DFT results

compound	case	functional	remark	result
gaseous CuCl(py)	name: chloro(pyridine)copper	ωB97X-D3(BJ)	-	zero-point energy 2.532 eV
gaseous AlF3(SMe2)	name: (dimethyl sulfide)trifluoroaluminium	ωB97X-D3(BJ)	-	zero-point energy 2.352 eV
gaseous ZrCl3(NSi2H6)	name: trichloro(disilylamido)zirconium	ωB97X-D3(BJ)	-	zero-point energy 1.679 eV
gaseous Rh(OH)2	name: dihydroxorhodium	ωB97X-D3(BJ)	-	zero-point energy 0.670 eV; min. harmonic vib. freq. 128 cm-1; max. harmonic vib. freq. 3915 cm-1
gaseous MoO2(OEt)⁻	singlet, anion of: ethoxodioxomolybdenum	ωB97X-D3(BJ)	-	zero-point energy 2.058 eV
gaseous InH2(hmds)⁺	doublet, cation of: (bis(trimethylsilyl)amido)dihydridoindium	ωB97X-D3(BJ)	-	zero-point energy 6.584 eV
gaseous AlH3(thf)⁻	doublet, in loosely held pieces, anion of: trihydrido(tetrahydrofuran)aluminium	ωB97X-D3(BJ)	the ion is at best metastable	zero-point energy 3.701 eV
gaseous Pt(CO)4	name: tetracarbonylplatinum	ωB97X-D3(BJ)	-	zero-point energy 0.840 eV
gaseous SiF2(OSiMe3)⁻	singlet, anion of: difluoro(trimethylsiloxo)silicon	ωB97X-D3(BJ)	-	zero-point energy 3.289 eV
gaseous Ru(NMe2)⁺	quintet, cation of: (dimethylamido)ruthenium	ωB97X-D3(BJ)	a ground state's spin is unsure	zero-point energy 2.194 eV
gaseous TiCl(OMe)⁺	doublet, cation of: chloro(methoxo)titanium	ωB97X-D3(BJ)	-	zero-point energy 1.181 eV; min. harmonic vib. freq. 50 cm-1; max. harmonic vib. freq. 3195 cm-1
gaseous SiCl(OMe)⁺	doublet, cation of: chloro(methoxo)silicon	ωB97X-D3(BJ)	-	zero-point energy 1.210 eV; min. harmonic vib. freq. 59 cm-1; max. harmonic vib. freq. 3223 cm-1
gaseous SiMe(OEt)2	name: diethoxo(methyl)silicon	ωB97X-D3(BJ)	-	zero-point energy 4.891 eV
gaseous LaCl3	name: lanthanum trichloride	ωB97X-D3(BJ)	-	zero-point energy 0.074 eV
gaseous Co(SiH3)(CO)⁻	doublet, anion of: carbonyl(silyl)cobalt	ωB97X-D3(BJ)	-	zero-point energy 0.837 eV; min. harmonic vib. freq. 56 cm-1; max. harmonic vib. freq. 2060 cm-1
gaseous RhO⁺	triplet, cation of: rhodium monoxide	ωB97X-D3(BJ)	-	zero-point energy 0.065 eV; harmonic wave number ν̃_harm 1044 cm-1